DFT results

surface reaction CH3C(C)CH3* + O* ⟶ CH3C(C)CH2* + OH* on the Mo(110) slab / RPBE//rev-vdW-DF2 (remark: not checked against measurements) / reaction energy (each species adsorbed separately) 0.63 eV
CH2CHCCH(a) → CHCHCCH(a) + H(a) on the Cu(111) facet / RPBE//rev-vdW-DF2 (remark: not checked against measurements) / reaction energy (each species adsorbed separately) 0.86 eV
the reaction CH2CCHC(CH2)OH* → CH2CCHC(CH2)O* + H* on Si-terminated PtSi(011) (axes b < a < c) / optB88-vdW//rev-vdW-DF2 (remark: not checked against measurements) / reaction energy (each species adsorbed separately) -0.81 eV
the reaction C2H5* → CH3* + CH2* on Ni(111) / optB88-vdW//rev-vdW-DF2 (remark: not checked against measurements) / reaction energy (each species adsorbed separately) 0.13 eV
pristine Si(100) with tilted dimers in a p(2×2) arrangement, reaction SiH3Me → SiH2Me* + H* (SiH3Me = methylsilane), 1.18 nm² surface unit cell / HSE06-D3(BJ)//r²SCAN+rVV10 (remark: not checked against measurements) / reaction energy (from the separated reactants to the adsorbed products) -2.43 eV
the reaction HI* + O* → OH* + I* on Ru(0001) precovered with 11.8 O per nm², 1.02 nm² cell / optB88-vdW//rev-vdW-DF2 (remark: not checked against measurements) / reaction energy (each species adsorbed separately) -1.15 eV
the reaction SiH2OH* → SiH2* + OH* on Si-terminated hexagonal MoSi2(10-11) / rev-vdW-DF2 (remark: not checked against measurements; the surface itself rearranges) / reaction energy (each species adsorbed separately) -0.09 eV
β-Si3N4(0001) with 6.0 Si-H and 6.0 NH per nm², reaction Si-H* + RuO4 → Si-(RuO4·H)*, 1.50 nm² cell / optB88-vdW//r²SCAN+rVV10 (remark: not checked against measurements) / reaction energy (from the separated reactants to the adsorbed products, with the surface annealed) -2.99 eV